Calculated properties

According to PET-OMat-S (machine-learned potential), Sc<sub>3</sub>SiS<sub>2</sub> (space group #71) (+1% biaxial strain in the (001) plane) has a strain energy of 2.082 meV/atom and a mean in-plane stress (negative in compression) of 1.750 GPa.
According to r2SCAN meta-GGA, BaCu<sub>2</sub>P<sub>2</sub> (space group #129) (+1.5% biaxial strain in the (001) plane) (remark: doubtful) has a strain energy of 3.478 meV/atom.
At the r²SCAN+D3(BJ) level, RuO4 (space group C2/c) (+1% biaxial strain in the (001) plane) shows a strain energy of -0.003 meV/atom and a mean in-plane stress (negative in compression) of 0.312 GPa.
At the DFT (PBEsol) level, Ta<sub>2</sub>Co<sub>2</sub>Al (space group #127) (+1.5% biaxial strain in the (001) plane) (remark: doubtful) shows a strain energy of 4.714 meV/atom.
According to PET-OMat-S (machine-learned potential), Au<sub>5</sub>AgSb (space group #123) (-4.5% biaxial strain in the (100) plane, other dimensions held) has a strain energy of 61.72 meV/atom and a mean in-plane stress (negative in compression) of -12.36 GPa.
At the r2SCAN meta-GGA level, In<sub>4</sub>GaN<sub>5</sub> (space group #82) (+2.4% biaxial strain in the (001) plane, other dimensions held) shows a strain energy of 16.03 meV/atom and a mean in-plane stress (negative in compression) of 6.905 GPa.
At the PET-OMat-S (machine-learned potential) level, Co<sub>3</sub>PtCu<sub>4</sub> (space group #10) (+1.6% biaxial strain in the (001) plane, other dimensions held) shows a strain energy of 6.516 meV/atom and a mean in-plane stress (negative in compression) of 5.194 GPa.
According to SevenNet-0 (machine-learned potential), AgCu<sub>4</sub>NiSn<sub>2</sub> (space group #6) (+2% biaxial strain in the (010) plane, other dimensions held) has a strain energy of 8.008 meV/atom and a mean in-plane stress (negative in compression) of 3.864 GPa.
According to PET-OMat-S+D3(BJ) (machine-learned potential), In<sub>3</sub>GaSe<sub>4</sub> (space group #156) (-1.6% uniaxial strain along [11-20]) has a strain energy of 1.360 meV/atom and a stress along the uniaxial loading direction (positive for tension) of -0.988 GPa.
According to MACE-MPA-0 (machine-learned potential), VNi (space group #123) (-0.5% uniaxial strain along [001]) has a strain energy of 0.242 meV/atom and a stress along the uniaxial loading direction (positive for tension) of -1.286 GPa.
According to PET-OMat-S (machine-learned potential), Pd4AuCuSn2 (space group Pmmm) (-4.5% biaxial strain in the (001) plane) has a strain energy of 37.79 meV/atom and a mean in-plane stress (negative in compression) of -8.717 GPa.
According to r2SCAN meta-GGA, orthorhombic tridymite (SiO<sub>2</sub>) (space group #20) (+2.4% biaxial strain in the (010) plane, other dimensions held) has a strain energy of 1.076 meV/atom and a mean in-plane stress (negative in compression) of 0.864 GPa.
At the PET-OMat-S (machine-learned potential) level, CrIr<sub>3</sub> (space group #221) (+1.5% uniaxial strain along [111]) shows a strain energy of 5.597 meV/atom and a stress along the uniaxial loading direction (positive for tension) of 8.428 GPa.
At the DFT (PBEsol) level, SnSi<sub>4</sub> (space group #119) (+2% biaxial strain in the (001) plane) shows a strain energy of 7.409 meV/atom and a mean in-plane stress (negative in compression) of 2.566 GPa.
At the PET-MAD-S 1.6 (machine-learned potential) level, W<sub>2</sub>Ru<sub>3</sub>Ni (space group #8) (-2.4% biaxial strain in the (100) plane) shows a strain energy of 15.24 meV/atom and a mean in-plane stress (negative in compression) of -5.249 GPa.
According to r2SCAN meta-GGA, MgCdZn<sub>2</sub>O<sub>4</sub> (space group #160) (+2% uniaxial strain along [0001]) has a strain energy of 2.879 meV/atom and a stress along the uniaxial loading direction (positive for tension) of 3.687 GPa.